First-principles data

[DFT (PBEsol)] α-cristobalite SiO2(101) surface with 4.9 single silanol groups per nm², band of the umbrella of CH3 bonded to O (3 modes per cell) at the reacting site before the step O-Hf(OMe)3* + H2O → O-Hf(OH)(OMe)2* + MeOH (earlier: Hf(OMe)4 monomer binds at O-H and loses OMe as MeOH), supercell cross-section 1.6 nm² (remark: not checked against measurements; rough, from few k-points): IIR per cell (in-plane, x + y) = 5.0 km/mol